Calculated properties

Calculations on NH2NH on the (110) surface of molybdenum precovered with 2.9 (CH3)3CN species per nm² (supercell area of 1.75 nm²) with rev-vdW-DF2 yield a shortest N–Mo bond length between adsorbate and surface of 2.15 Å, an intra-adsorbate N–H bond length of 1.03 Å and a length of the N–N bond in the adsorbed state of 1.45 Å.